H$_{3}$O⁺-assisted cleavage of the Si–N bond of Si(NH$_{2}$)$_{3}$-NH$_{2}$ (a Si3N4 model cluster) by H$_{3}$PO$_{4}$ in water, 3 more waters included explicitly, 1 mol dm⁻³ etchant with its components already associated, proceeds associatively; ωB97M-V/C-PCM//B3LYP-D4 (remark: this method missed its lab check); Gibbs energy ΔG of transition state 3 (silicon–oxygen bond formation) at 25 °C with respect to the reactants at infinite separation -79.8 kJ/mol; relative Gibbs energy of intermediate 5 (adduct, 25 °C, separated reactants = 0) -179.1 kJ/mol
aqueous Ga–Sb oxidation reaction between Br$_{2}$ and the Ga(OH)$_{2}$(H$_{2}$O)–SbH$_{2}$ molecular cluster model of GaSb, 3 extra explicit H2O, [etchant] = 1 M, multistep oxidation pathway; ωB97M-V/C-PCM//B3LYP-D4 (remark: this method missed its lab check; in ωB97M-V/SMD it lies below a neighboring minimum, so is no barrier from that side; includes the metal's uptake of water; the metal may hold too few waters); relative Gibbs energy of TS3 (Ga-Sb scission, 25 °C, separated reactants = 0) -190.3 kJ/mol
reaction of H$_{3}$PO$_{4}$ with SiF$_{3}$–NHBH$_{2}$ (model compound for SiBN) that cleaves the Si–N linkage in aqueous solution, 3 additional explicit water molecules, 1 M etchant, associative mechanism; r2SCAN-D4/SMD//B3LYP-D4 (remark: this method missed its lab check; in ωB97M-V/SMD it lies below a neighboring minimum, so is no barrier from that side); relative Gibbs energy of TS3 (Si-N scission, 25 °C, separated reactants = 0) 24.2 kJ/mol
cleavage of Si(C(CH$_{3}$)$_{3}$)(OH)$_{2}$-OSiH$_{3}$ at its Si-O bond by HF accompanied by H$_{3}$O⁺ in water, as a cluster model for a low-k film or a silane monolayer, 3 more waters included explicitly, 1 mol dm⁻³ etchant with its components already associated, proceeds associatively; PBE0-D3(BJ)/SMD//B3LYP-D4 (remark: this method missed its lab check; in ωB97M-V/SMD it lies below a neighboring minimum, so is no barrier from that side); relative Gibbs energy of the third transition state (hydrogen transfer, 25 °C, separated reactants = 0) 61.7 kJ/mol; fourth transition-state free energy with respect to infinitely separated reactants (silicon–oxygen bond cleavage, 25 °C) 59.2 kJ/mol
Si–O scission by 2 HF(aq) in the Si(OSiH$_{3}$)(OH)$_{2}$-OH cluster representing SiO$_{2}$, 3 more waters included explicitly, 1 mol dm⁻³ etchant with its components already associated, proceeds associatively; r2SCAN-D4/SMD//B3LYP-D4 (remark: this method missed its lab check); Gibbs free energy of TS3 (Si-O bond cleavage and H transfer) relative to the separated reactants at 25 °C 29.7 kJ/mol; product-complex free energy at 25 °C, referenced to the free reactants -6.0 kJ/mol
reaction of H$_{3}$PO$_{4}$ with Si(OSiH$_{3}$)(OH)$_{2}$–OSiH$_{3}$ (model compound for SiO$_{2}$) that cleaves the Si–O linkage in aqueous solution, 2 additional explicit water molecules, 1 M etchant, associative mechanism; ωB97M-V/C-PCM//B3LYP-D4 (remark: this method missed its lab check; in ωB97M-V/SMD it lies below a neighboring minimum, so is no barrier from that side); relative Gibbs energy of TS3 (Si-O scission, 25 °C, separated reactants = 0) 55.2 kJ/mol
aqueous etch step in which H2O cleaves the Si-Si bond of SiF$_{3}$-Si(GeH$_{3}$)$_{3}$ (cluster model of SiGe), microsolvated by 3 additional waters, in pure water, associative channel; r2SCAN-D4/SMD//B3LYP-D4 (remark: this method missed its lab check; in ωB97M-V/SMD it lies below a neighboring minimum, so is no barrier from that side); free energy at 25 °C of the third activated complex (2 hydrogen transfers) with the separated reactants taken as zero 50.6 kJ/mol
Si–H cleavage through NH$_{3}$-assisted water attack on SiH$_{3}$-H in aqueous solution, 3 additional explicit water molecules, 1 M etchant, associative mechanism; PBE0-D3(BJ)/SMD//B3LYP-D4 (remark: this method missed its lab check; in ωB97M-V/SMD it lies below a neighboring minimum, so is no barrier from that side); relative Gibbs energy of the third transition state (hydrogen transfer, 25 °C, separated reactants = 0) 67.5 kJ/mol
silicon–hydrogen bond cleavage by the OH⁻ ion in water for silicon modeled as a Si(SiH$_{3}$)$_{2}$(OH)-H cluster, 3 additional explicit water molecules, 1 M etchant, associative mechanism; ωB97M-V/SMD//B3LYP-D4 (remark: this method missed its lab check; in ωB97M-V/SMD it lies below a neighboring minimum, so is no barrier from that side); relative Gibbs energy of the third transition state (hydrogen transfer, 25 °C, separated reactants = 0) 25.0 kJ/mol
the aqueous cleavage of the Si-Ge bond of Si(GeH3)(OH)F-GeH3 (a cluster model of SiGe) by HF, 3 further explicit waters, etchant at 1 mol/L, associative path; ωB97M-V/C-PCM//B3LYP-D4 (remark: this method missed its lab check; in ωB97M-V/SMD it lies below a neighboring minimum, so is no barrier from that side); free energy at 25 °C of the third activated complex (2 hydrogen transfers) with the separated reactants taken as zero 48.1 kJ/mol
cleavage of the Si–N bond in the silicon nitride model cluster Si(OH)$_{2}$F-NHSiH$_{3}$ by aqueous OH⁻ in the presence of N(CH$_{3}$)$_{4}$⁺, 3 more waters included explicitly, 1 mol dm⁻³ etchant with its components already associated, proceeds associatively; PBE0-D3(BJ)/SMD//B3LYP-D4 (remark: this method missed its lab check; in ωB97M-V/SMD it lies below a neighboring minimum, so is no barrier from that side); relative Gibbs energy of the third transition state (hydrogen transfer, 25 °C, separated reactants = 0) 2.9 kJ/mol
the aqueous cleavage of the Ga-As bond of Ga(OH)2(H2O)-AsH2 (a cluster model of GaAs) by HF, 1 further explicit water, etchant at 1 mol/L, a path on which the metal first binds the new group; ωB97M-V/SMD//B3LYP-D4 (remark: this method missed its lab check; in ωB97M-V/SMD it lies below a neighboring minimum, so is no barrier from that side; includes the metal's uptake of water; the metal may hold too few waters); relative Gibbs energy of TS3 (Ga-As scission, 25 °C, separated reactants = 0) -4.8 kJ/mol